First-principles data

- TiMo3N4 in P2/m, under biaxial strain of -2.4% in the (100) plane: MACE-MPA-0 (machine-learned potential) volume 9.7 Å³/atom
- Cu2MnSiTe4 in I-42m, at 4 gigapascals: PET-OMat-S (machine-learned potential) volume 25.8 Å³/atom